Calculated properties

## AlBN2 in #8, at 1.5 GPa
HSE06+BSE results
E_b^exc of the direct-exciton ground state: 0.401 eV
lowest bright exciton energy: 4.424 eV
n_BSE(589 nm): 2.326

## In6Ir in #123
PBEsol results
volume per atom: 23.6 Å^3/atom

## GaAl3Si2O10 in #34
HSE06+BSE results
n_BSE(589 nm): 1.714

## FeBaSeO6 in #149
r²SCAN results
remark: doubtful
volume per atom: 13.5 Å^3/atom

## Cd2SCl2 in #164
r2SCAN+D3(BJ) results
ρ_calc: 4.780 g cm⁻³
mean nearest-neighbor separation: 2.659 Å
unit-cell parameter a: 3.839 Å
c: 8.919 Å
Cd-site bond length averaged over the 6 nearest neighbours: 2.680 Å

## YBaSe2F in #123
r²SCAN results
electron effective mass: 0.35 m₀

## WTa3N4 in #187
PBEsol results
DOS within ~0.2 eV of E_F: 0.298 states/eV per atom
shear modulus (VRH average): 223.8 GPa
VRH Young's modulus: 559.3 GPa
single-crystal elastic constant C11: 665.4 GPa
single-crystal elastic constant C12: 189.0 GPa
single-crystal elastic constant C13: 218.4 GPa

## SnHf2S2Se4 in #156
vdW-DF-cx results
electron effective mass: 0.45 m₀

## Ni3Pt in #166
HSE06 results
volume per atom: 12.6 Å^3/atom

## CsKRb2Mg4P4 in I4mm, +2% biaxial strain in the (100) plane
r2SCAN+D3(BJ)-ATM results
remark: without LO-TO splitting
highest phonon wavenumber at q = 0 (without LO–TO splitting): 341 cm-1

## BaAgZn2 in R-3m
PBEsol results
bulk modulus B: 44 GPa

## TiCu4Te4 in #121
PET-OMAD-S (machine-learned potential) results
volume per atom: 23.2 Å^3/atom

## dolomite MgCaC2O6, ε = +1.5% along [0001], all other strain components zero
PBEsol results
total energy per atom referenced to zero strain: 0.540 meV/atom
uniaxial stress σ (positive in tension): 1.614 GPa

## Sn4MgSe5 in #166, under biaxial strain of -1% in the (0001) plane
PET-OMat-S (machine-learned potential) results
total energy per atom referenced to zero strain: 0.971 meV/atom
mean in-plane stress σ_∥ (positive = tensile): -0.593 GPa

## layered antiperovskite Na4OI2
PBEsol results
enthalpy of formation: -1.37 eV per atom

## Ga2Al3NPAs3 in #8
HSE06 results
enthalpy of formation: -0.49 eV per atom

## CH4 in #217, at 0.5 GPa
PBEsol+D3(BJ) results
remark: without LO-TO splitting
highest phonon wavenumber at q = 0 (without LO–TO splitting): 3079 cm-1

## Zn3PdRh2 in #123, at 12 GPa
PBEsol results
DOS within ~0.2 eV of E_F: 0.380 states/eV per atom

## BaPdAs in #187
r²SCAN results
DOS within ~0.2 eV of E_F: 0.552 states/eV per atom
mean Fermi velocity ⟨v_F⟩: 4.965 10⁵ m/s

## LuZnPO in R-3m, on the lattice of LaZnPO
r²SCAN results
lowest zone-center optical phonon frequency (negative if imaginary): 55.23 cm-1

## RhCr in #51
BLYP results
volume per atom: 13.4 Å^3/atom

## InMg9Si2 in #123
PBEsol results
DOS within ~0.4 eV of E_F: 0.367 states/eV per atom
shear modulus (VRH average): 26.72 GPa
VRH Young's modulus: 67.91 GPa
single-crystal elastic constant C11: 79.70 GPa
single-crystal elastic constant C12: 39.75 GPa
single-crystal elastic constant C13: 28.56 GPa

## In3BN3P in P3m1, +2% biaxial strain in the (11-20) plane, other dimensions held
N12 results
remark: doubtful: the smearing may have much effect on the result; without LO-TO splitting
highest phonon wavenumber at q = 0 (without LO–TO splitting): 889 cm-1

## BaCaMo4O8 in Amm2, +3.6% uniaxial strain along [001], other dimensions held
HSE06 results
calculated VBM–CBM gap: 0.00 eV